According to r2SCAN+rVV10, a C atom (bonded to 3 H and C) of intact adsorbed HNEtMe on non-crystalline Al<sub>2</sub>O<sub>3</sub> carrying 7.2 OH per nm² of surface (adsorbed at an areal density of 0.90/nm²) (remark: one small patch, and a learned potential made the glass; the surface is metastable, as it has a lower form) has a bond length C-H of 1.09 Å, a bond length C-C of 1.52 Å and a height above the adsorbate-free surface's top heavy atom of 2.2 Å.
According to PBEsol (partly with r2SCAN force constants) + T-matrix and Boltzmann transport, S on the As site in InAs (net charge +1 per defect, number density 1 x 10^20/cm^3, scattering by free charge carriers excluded) (remark: the same calculation in r2SCAN missed its lab check on dopants that give free carriers; the defect's scattering is probably a little low; the host's gap nearly or wholly closes in this functional) has a lattice thermal conductivity at 200 K of 27.5 W/(m K), a lattice thermal conductivity at 400 K of 12.4 W/(m K) and a lattice thermal conductivity at 600 K of 7.63 W/(m K).
At the DFT (PBEsol) level, substitutional W on the Rh site at the 1/2⟨110⟩ edge dislocation in Rh [No. 225] (1/2⟨110⟩(111) slip system, dislocation line along ⟨112⟩, one defect every 9.3 Å along the dislocation) shows a distance from W to its nearest atom (in the bulk) of 2.66 Å and a Löwdin charge of W (in the bulk) of 0.28 e.
According to PBEsol ΔSCF on r2SCAN+rVV10 geometries, a surface O atom (bonded to Ir, and to C of the adsorbate; 0.8 Å above the adsorbate-free surface's top heavy atom) beside reacted CF2 (split into CF (on Ir and O) and F (on Ir)) on Ir(111) with one fcc-bound O atom per four top-layer Ir atoms (2×2 periodicity) (adsorbed at an areal density of 0.98/nm²) (remark: its lab check passed, but had no case like this; other products may be lower) has a core-level O 1s binding energy (from the Fermi level, calibrated to one measured line) of 531.17 eV.
At the r2SCAN-D4//ωB97X-D3(BJ) level, ion-pair dissociation of gaseous BBr into B⁺ and Br⁻ by electron impact (remark: not checked against measurements) shows a thermochemical threshold energy at 0 K of 9.88 eV.
At the LDA on r2SCAN+rVV10 geometries level, a polar o-phase (Pca21) ZrO<sub>2</sub> (101) film with 8 layers of metal ions and vacuum on both sides (polar direction c, strained +3% along both in-plane directions, no surface passivation) (remark: not checked against measurements) shows an energy of the equally strained crystal that it was cut from relative to the bulk monoclinic (P21/c) phase without strain of 140.1 meV per cation.
According to HSE06 hybrid DFT, an unsaturated bond on a Si atom bonded to three other Si atoms, close to the interface of HfO<sub>2</sub> on Si(001) (0.7 Å into the Si from interface 2, the lower (001) face of Si against HfO2, total charge 0, reaction: Si• + H2O → Si-OH + H) (remark: one path at one site in one model; the molecule starts bonded to another atom; the released atom ends up bonded, not free; an end point may not be fully relaxed; more than one step, with one saddle converged; not checked against measurements) has a forward barrier of 0.31 eV.
At the RPBE//rev-vdW-DF2 level, the conversion of adsorbed CH<sub>2</sub>CHCH<sub>2</sub>O and adsorbed oxygen into adsorbed CH<sub>2</sub>CHCHO and adsorbed OH on Ru(0001) (remark: not checked against measurements) shows a reaction energy (each species adsorbed separately) of 0.30 eV.
At the r2SCAN+rVV10 level, GeH<sub>4</sub> on an otherwise clean Pt(111) surface (coverage 0.94 per nm², reacted: split into GeH (on Pt) and 3 × H (on Pt), 3 Ge-H bonds opened) (remark: this method missed its lab check) shows a reactive adsorption energy from the gas (negative if exothermic) of -3.71 eV.
At the r2SCAN+rVV10 on rev-vdW-DF2 geometries level, an ordered monolayer of the carboxylic acid C5H10O2 (R-COOH → RCOO* + ½ H2, R = butyl) on bare Ag(111) surface (coverage 4.63 molecules nm⁻², 1 per surface cell) (remark: this kind of calculation missed its lab check; such changes were mostly too negative) shows a change in work function on coating of -0.40 eV.
According to one-shot HSE06 on r2SCAN+rVV10 orbitals and geometries, a polar o-phase (Pca21) HfO<sub>2</sub> (101) film with 8 layers of metal ions and vacuum on both sides (polarized along c, with F⁻ adsorbates on the positive surface and fluorine substituted for oxygen on the negative, each at a coverage of 2 per 36 Å²) (remark: not checked against measurements; it may have no barrier to the lower form; only metastable; the k-mesh can miss a band edge) has an ionisation energy (polarization's positive face) of 7.81 eV, an ionisation energy (polarization's negative face) of 7.34 eV, an electron affinity (polarization's positive face) of 3.05 eV, an electron affinity (polarization's negative face) of 2.58 eV and a computed band gap (counting any surface states) of 4.8 eV.
At the CCSD(T)//ωB97X-D3(BJ) level, the S(OH)⁺ + OH + 2e⁻ channel in electron ionization of gas-phase S(OH)<sub>2</sub> (remark: not checked against measurements) shows a thermochemical threshold energy at 0 K of 12.56 eV.